Calculated properties

thallium(I) iodate (R3m), neutral antisite I on the Tl sublattice (ITl), supercell of 45 atoms by TASK → net spin magnetization integrated over the cell 1.994 μ_B, highest spin magnetic moment among all atomic sites 1.090 μ_B
Ga6In2AsSb7 (Cm), neutral Ga vacancy (VGa) (site 5 of 6), supercell of 48 atoms by hybrid DFT (HSE06) (remark: doubtful) → net spin magnetization integrated over the cell 0.500 μ_B, highest spin magnetic moment among all atomic sites 0.086 μ_B
Ni6PdPt2 (P4_2/mnm), Zn substituting for Pd (ZnPd), 1-in-4 replacement by DFT (r2SCAN) (remark: doubtful) → net spin magnetization integrated over the cell 22.29 μ_B
KH3O2 (P2_1/c), neutral H vacancy (VH) (site 1 of 3), supercell of 24 atoms by DFT (PBEsol) → net spin magnetization integrated over the cell 1 μ_B, highest spin magnetic moment among all atomic sites 0.266 μ_B
BaSn2O3 (C2/c), As substituting for O (site 2 of 2), 1 in 18 by r2SCAN+D3(BJ) → net spin magnetization integrated over the cell 1 μ_B, highest spin magnetic moment among all atomic sites 0.231 μ_B
AlFeCrHf (F-43m), neutral antisite Al on the Hf sublattice (AlHf), supercell of 32 atoms by DFT (r2SCAN) (remark: doubtful) → net spin magnetization integrated over the cell 23 μ_B, highest spin magnetic moment among all atomic sites 3.349 μ_B
VSrSi2O7 (P2_1/m), Nb substituting for vanadium (Nb_V), 1-in-4 replacement by LDA+U (remark: doubtful: the run may have ended in a false, metastable or unconverged electronic or spin state) → net spin magnetization integrated over the cell 2 μ_B
NiVO4 (Imma), W substituting for V, 1 in 6 by optB88-vdW (remark: doubtful: the moment doesn't fit the electron count, so bands are partly filled on this k-mesh) → net spin magnetization integrated over the cell 6.055 μ_B, highest spin magnetic moment among all atomic sites 0.900 μ_B